Task: estimate the r2SCAN+rVV10 result for Cd₃Tl₂Se₄ (Pmc2₁, orthorhombic).
Answer: magnetic moment per atom 0.00 μB/atom

Task: estimate the r²SCAN result for Ba2ThHfO6 (R-3).
Answer: magnetic moment per atom 0.00 μB/atom

Task: estimate the r2SCANh result for CdBa₂S₃ (Pnma, orthorhombic).
Answer: magnetic moment per atom 0.00 μB/atom

Q: What does PBE give for RhCe (Cmcm, orthorhombic)?
A: The magnetic moment per atom is 0.00 μB/atom.

Task: estimate the r2SCAN+rVV10 result for YCsSe₂ (P6₃/mmc, hexagonal).
Answer: magnetic moment per atom 0.00 μB/atom

Task: estimate the r²SCAN result for CrVSi₄ (P4/mmm, tetragonal).
Answer: magnetic moment per atom 0.00 μB/atom

Task: estimate the r2SCAN+U+rVV10 result for CrCsCl₃ (Pm3̄m, cubic).
Answer: magnetic moment per atom 0.80 μB/atom

Q: What does r2SCAN+rVV10 give for ZnLuPSe (P6₃mc, hexagonal)?
A: The magnetic moment per atom is 0.00 μB/atom.

Q: What does r2SCAN+rVV10 give for Mn₂NaSbTe (I4₁md, tetragonal)?
A: The magnetic moment per atom is 0.00 μB/atom.

Task: estimate the r2SCAN+U result for TiCr₂O₅ (Cc, monoclinic).
Answer: magnetic moment per atom 0.00 μB/atom

Q: What does r²SCAN give for rock salt MgSe (Fm3̄m, cubic)?
A: The magnetic moment per atom is 0.00 μB/atom.

Q: What does r²SCAN give for SrCaSiO4 (P21/c)?
A: The magnetic moment per atom is 0.00 μB/atom.

Q: What does PBE give for NbNaO₃ (P2₁/c, monoclinic)?
A: The magnetic moment per atom is 0.00 μB/atom.

Task: estimate the r²SCAN result for Mn₄Sr₂GeP₃ (P3m1, trigonal).
Answer: magnetic moment per atom 0.07 μB/atom

Q: What does r2SCANh give for AlCd₂PN₄ (I4̄, tetragonal)?
A: The magnetic moment per atom is 0.00 μB/atom.

Q: What does r2SCAN+U give for VMn₂SbO₆ (R3̄, rhombohedral) (remark: the magnetic order is undecided)?
A: The magnetic moment per atom is 0.00 μB/atom.